Crystal  Case  Functional  Remark  Result
AlMe2(OiPr) adsorbed on bare TiN(100)  undissociated, 0.86 molecules/nm²  rev-vdW-DF2  the same calculation in r2SCAN+rVV10 missed its lab check; counts from the monomer, though the vapour can be largely dimers  adsorption energy (negative if bound) -2.45 eV
hexafluorobutadiene adsorbed on fluorinated β-Ga2O3(010), with 2.9 terminal F and 8.7 bridging F per nm²  coverage 0.73 per nm², intact  ωB97M-V//r2SCAN+rVV10  not checked against measurements; the surface is metastable, as it has a lower form  adsorption energy (negative if bound) -0.96 eV
AlH2(N(CH3)2) adsorbed on Al-terminated θ-CuAl2(001)  -  RPBE//rev-vdW-DF2  the same calculation in rev-vdW-DF2 missed its lab check; some starts fell apart, so it may be short-lived  adsorption energy (negative if bound) -1.42 eV; formation energy (against Al(s), CH4(g), NH3(g) and H2(g)) 1.34 eV
ring fragment cyclo[C(CH2CH3)(SiCl3)CHCHCHCH] adsorbed on the Si-terminated NiSi2(111) facet  -  RPBE//rev-vdW-DF2  the same calculation in rev-vdW-DF2 missed its lab check  adsorption energy (negative if bound) 0.40 eV; formation energy (against CH4(g), SiH4(g), HCl(g) and H2(g)) 6.60 eV
SiH3(NMe2) adsorbed on bare amorphous InGaZnO4  undissociated, 0.86 molecules/nm²  HSE06-D3//r2SCAN+rVV10  not checked against measurements; one small patch, and a learned potential made the glass; at best metastable, as a reacted form is lower in r2SCAN+rVV10  adsorption energy (negative if bound) -2.17 eV
MoF6 on partially silylated alpha-cristobalite SiO2(101) with 2.4 OSiMe3 and 2.4 OH per nm²  undissociated, 0.61 molecules/nm²  RPA+rSE@PBEsol//r2SCAN+rVV10  not checked against measurements; one of several forms of this termination  adsorption energy (negative if bound) -0.45 eV
EtOH adsorbed on bare anatase TiO2(101)  coverage 0.86 per nm², intact  HSE06-D3//r2SCAN+rVV10  -  adsorption energy (negative if bound) -1.18 eV
NH2 on θ-TaN(0001) with a full NH layer in place of the next N layer  undissociated, 1.12 molecules/nm²  RPA@PBEsol//r2SCAN+rVV10  not checked against measurements; an idealized termination; at best metastable, as a reacted form is lower in r2SCAN+rVV10; a bond of the surface opens  adsorption energy (negative if bound) -0.90 eV